First-principles data

DFT-r2SCAN predicts that RbBrF$_2$ (R$\bar{3}$m) (-0.75% biaxial strain in the (0001) plane) has a strain normal to the (0001) plane of 1.043 %. DFT-HSE06 gives Cd2ZnTe3 (P3m1) (-0.5% biaxial strain in the (0001) plane) a strain normal to the (0001) plane of 0.353 %. DFT-HSE06 gives MgCd4Se5 (R3m) (-2.4% biaxial strain in the (0001) plane) a strain normal to the (0001) plane of 2.027 %. DFT-r2SCAN predicts that In$_6$NP$_2$As$_3$ (P3m1) (+1% biaxial strain in the (0001) plane) has a strain normal to the (0001) plane of -0.580 %. DFT-r2SCAN predicts that ilmenite-type LiNbO3 (R-3) (-0.5% biaxial strain in the (0001) plane) has a strain normal to the (0001) plane of 0.143 %. DFT-r2SCAN gives AlBPSb (P3m1) (-1% biaxial strain in the (0001) plane) a strain normal to the (0001) plane of 0.260 %. DFT-r2SCAN predicts that Na$_3$MoO$_3$F$_3$ (R3) (-1.5% biaxial strain in the (0001) plane) has a strain normal to the (0001) plane of 1.413 %. DFT-r2SCAN predicts that MgZn2O3 (P3m1) (+1% biaxial strain in the (0001) plane) has a strain normal to the (0001) plane of -0.799 %. r2SCAN+D3(BJ) predicts that ZrSn2Se4Te2 (P3m1) (-0.75% biaxial strain in the (0001) plane) has a strain normal to the (0001) plane of 0.617 %. DFT-r2SCAN predicts that Mg$_3$ZnO$_4$ (P3m1) (-0.75% biaxial strain in the (0001) plane) has a strain normal to the (0001) plane of 0.592 %. DFT-r2SCAN gives ScInN2 (R-3m) (+1.6% biaxial strain in the (0001) plane) a strain normal to the (0001) plane of -0.829 %. r2SCAN+rVV10 predicts that SnSb2Te4 (R-3m) (-1.2% biaxial strain in the (0001) plane) has a strain normal to the (0001) plane of 1.315 %. DFT-r2SCAN gives MgCd2O3 (P-3m1) (+1.5% biaxial strain in the (0001) plane) a strain normal to the (0001) plane of -1.189 %. r2SCAN+D3(BJ) predicts that InGaSSe (R3m) (-1% biaxial strain in the (0001) plane) has a strain normal to the (0001) plane of 0.542 %. r2SCAN+rVV10 predicts that WMo2Se2Te4 (P3m1) (+1% biaxial strain in the (0001) plane) has a strain normal to the (0001) plane of -0.438 %. DFT-r2SCAN predicts that B$_3$P$_2$Sb (P3m1) (-1% biaxial strain in the (0001) plane) has a strain normal to the (0001) plane of 0.219 %. DFT-r2SCAN gives In$_5$N$_2$PAs$_2$ (R3m) (+2.4% biaxial strain in the (0001) plane) a strain normal to the (0001) plane of -1.508 %. DFT-r2SCAN gives CdZn$_4$Te$_5$ (P3m1) (+2% biaxial strain in the (0001) plane) a strain normal to the (0001) plane of -1.062 %. DFT-r2SCAN predicts that Ni3AgAu2In6 (R-3) (+3% biaxial strain in the (0001) plane) has a strain normal to the (0001) plane of -1.902 %. DFT-r2SCAN predicts that GaAl$_4$N$_2$As$_3$ (R3m) (+0.75% biaxial strain in the (0001) plane) has a strain normal to the (0001) plane of -0.363 %. r2SCAN+rVV10 gives Hf3PtS3Se5 (P3m1) (-2% biaxial strain in the (0001) plane) a strain normal to the (0001) plane of 1.324 %. r2SCAN+D3(BJ) gives 3R-InSe (-1.2% biaxial strain in the (0001) plane) a strain normal to the (0001) plane of 0.893 %. DFT-r2SCAN gives Zr3Ti3Ge2As (P-62m) (-1% biaxial strain in the (0001) plane) a strain normal to the (0001) plane of 1.134 %. r2SCAN+rVV10 gives WZrS$_2$Se$_2$ (P3m1) (+1.6% biaxial strain in the (0001) plane) a strain normal to the (0001) plane of -0.589 %.